{"compound": "bare Co(0001)", "system": "adsorbed product of the step B2H6 → H* + B2H5* (B2H6 dissociates at its B-H bond), coverage 1.19 per nm²", "method": "r²SCAN on r²SCAN+rVV10 geometries", "remark": "the product may have lower forms", "work function with the adsorbate [eV]": 4.90}
{"compound": "gaseous Zr(OEt)2", "system": "name: diethoxozirconium", "method": "G0W0@ωB97X-D3(BJ)//ωB97X-D3(BJ)", "remark": "not checked against measurements; a ground state's spin is unsure; spin-contaminated", "binding energy of occupied level 1 (counted from the highest, with levels of like energy grouped) [eV]": 5.9, "binding energy of occupied level 2 (counted from the highest, with levels of like energy grouped) [eV]": 10.7, "binding energy of occupied level 3 (counted from the highest, with levels of like energy grouped) [eV]": 11.0, "binding energy of occupied level 4 (counted from the highest, with levels of like energy grouped) [eV]": 13.4, "binding energy of occupied level 5 (counted from the highest, with levels of like energy grouped) [eV]": 13.9, "binding energy of occupied level 6 (counted from the highest, with levels of like energy grouped) [eV]": 14.5}
{"compound": "the gas-phase protolysis RuCl4 + H2O2 → Ru(OOH)Cl3 + HCl", "method": "PBE0-D3(BJ)//ωB97X-D3(BJ)", "remark": "the same calculation in ωB97M-V missed its lab check on transition metals' reaction enthalpies; a ground state's spin is unsure", "reaction enthalpy at 298 K [kJ/mol]": -1.6}
{"compound": "amorphous SiO2 surface with OSiMe3 and OH coverages of 2.1 and 2.1 nm⁻², respectively", "system": "etch step (*O)3Si(OH) + HF(g) + NH3(g) → (*O)3SiF + H2O(g) + NH3(g) (HF replacing OH, with NH3 as the proton's relay), reacting Si initially has O nearest neighbors at 1.60, 1.61, 1.62 and 1.65 Å and loses its bond to the one at 1.62 Å, 1.45 nm² cell", "method": "r²SCAN+rVV10", "remark": "this method missed its lab check on barriers; one patch of a glass that a learned potential made; one site of one small amorphous model", "transition-state energy (relative to the separated reactants) [eV]": -0.56, "reverse barrier (from the adsorbed products) [eV]": 0.83}
{"compound": "wz-ZnO with a cation-site Ca concentration of 8.33%", "system": "(0001) epitaxial film, 0% biaxial strain, alloy modeled by one Zn44Ca4O48 SQS, polarization reversal of 48 formula units along the lowest path found without constraints", "method": "HSE06 on r²SCAN+rVV10 geometries", "computed band gap (at the transition state) [eV]": 2.80}
{"compound": "surface decomposition of CH3CH(CH3)NH2* to CH3CH(CH3)NH* + H* on the Al termination of NiAl(100)", "method": "harmonic transition-state theory on optB88-vdW//rev-vdW-DF2", "remark": "the same calculation in rev-vdW-DF2 missed its lab check on barriers", "log10 of the forward rate constant in s⁻¹ (200 °C)": 7.0, "log10 of the forward rate constant in s⁻¹ (300 °C)": 8.1, "log10 of the forward rate constant in s⁻¹ (400 °C)": 8.9, "log10 of the backward rate constant in s⁻¹ (300 °C, per site at unit coverages)": -2.4, "log10 of the reaction probability per collision from the gas (300 °C)": 0.0}
{"compound": "antipolar o-Hf0.25Zr0.75O2 (Pbca) with 6.25% Sr cation substitution compensated by 3.12% vacancies on the O sublattice", "system": "fully relaxed, single Zr23Hf7Sr2O62 SQS", "method": "HSE06 on r²SCAN+rVV10 geometries", "remark": "not checked against measurements", "computed band gap (counting any defect levels) [eV]": 5.32}
{"compound": "gas-phase ion-pair formation e⁻ + Nb(O)H(OiPr)2 → NbH(OiPr)2⁺ + O⁻ + e⁻", "method": "PBE0-D3(BJ)//ωB97X-D3(BJ)", "remark": "not checked against measurements", "thermochemical threshold energy at 0 K [eV]": 12.38}